Simulation summary

orthorhombic Ag3Au (Pmmn) was studied in GGA-PBE (remark: doubtful: it includes the strain energy of another functional's geometry), where its enthalpy of formation equals 0.00 eV per atom.
A sheet of 1T-NbSe2 (1L nanosheet) was studied in GGA-PBE (remark: doubtful: it includes the strain energy of another functional's geometry), where its enthalpy of formation equals -0.83 eV per atom.
Fe4Ni (C2/m) was studied in GGA-PBE (remark: doubtful: it includes the strain energy of another functional's geometry), where its enthalpy of formation equals 0.01 eV per atom.
Within WC, triclinic B3C6NP2 (P1) (remark: doubtful: it includes the strain energy of another functional's geometry) is found to have an enthalpy of formation of 0.14 eV per atom.
CsVBr3 (P63/mmc) was studied in GGA-PBE (remark: not the ground state; doubtful: it includes the strain energy of another functional's geometry), where its enthalpy of formation equals -1.50 eV per atom.
Within r²SCAN+rVV10, a sheet of monoclinic S2TaTe2W (Cm) (1L nanosheet) (remark: doubtful: it includes the strain energy of another functional's geometry) is found to have an enthalpy of formation of -0.53 eV per atom.
orthorhombic Ag3PS4 (Pmn21) was studied in PET-OMAD-S+D3(BJ) (machine-learned potential), where its enthalpy of formation equals -0.24 eV per atom.
Within GGA-PBE, orthorhombic PtSi2Ti (Pmn21) is found to have an enthalpy of formation of -0.57 eV per atom.
Within MACE-MPA-0 (machine-learned potential), monoclinic ordered Ge1.5SnSi0.5N4 (Pm) is found to have an enthalpy of formation of -0.15 eV per atom.
Within GGA-PBEsol, C54 Ge2Ti (Fddd) (remark: doubtful: it includes the strain energy of another functional's geometry) is found to have an enthalpy of formation of -0.52 eV per atom.
Within PET-OMAD-S (machine-learned potential), hexagonal Al4As3B4N4P (P-6m2) (remark: doubtful: it includes the strain energy of another functional's geometry) is found to have an enthalpy of formation of -0.23 eV per atom.
Within GGA-PBE, a sheet of BiSb3Se4Te2 is found to have an enthalpy of formation of -0.21 eV per atom.
Within PBEsol+D3(BJ), trigonal ordered In0.75Ga0.25Se0.5S0.5 (P3m1) (remark: doubtful: it includes the strain energy of another functional's geometry) is found to have an enthalpy of formation of -0.49 eV per atom.
Within GGA-PBE, hexagonal C2CrNb (P-6m2) is found to have an enthalpy of formation of -0.05 eV per atom.
Within r²SCAN, Nb6GaGe (Pm-3) is found to have an enthalpy of formation of -0.29 eV per atom.
Within PET-OMat-S (machine-learned potential), rhombohedral LaY (R3m) is found to have an enthalpy of formation of 0.00 eV per atom.
Within GGA-PBE, orthorhombic CoRuSi4 (Pmmn) is found to have an enthalpy of formation of -0.39 eV per atom.
monoclinic AlGa3InN6Sc (Cm) was studied in AM05, where its enthalpy of formation equals -0.82 eV per atom.
Ge3Si7 (Imm2) was studied in GGA-PBE (remark: doubtful: it includes the strain energy of another functional's geometry), where its enthalpy of formation equals 0.02 eV per atom.
Within MACE-MPA-0+D3(BJ) (machine-learned potential), monoclinic AsGa2N (Cm) is found to have an enthalpy of formation of -0.23 eV per atom.
Within GGA-PBE, La4Ag8MgIn3 (Pm-3m) is found to have an enthalpy of formation of -0.35 eV per atom.
Within PBE+D4, In2TeSe (R3m) (remark: doubtful: it includes the strain energy of another functional's geometry) is found to have an enthalpy of formation of -0.37 eV per atom.
A sheet of Bi2In2As3Br3 (Cm) (1 layer) was studied in PET-OMAD-S+D3(BJ) (machine-learned potential), where its enthalpy of formation equals -0.28 eV per atom.
rhombohedral Ge2PbSi (R3m) was studied in r²SCAN+SOC (remark: doubtful: it includes the strain energy of another functional's geometry), where its enthalpy of formation equals 0.23 eV per atom.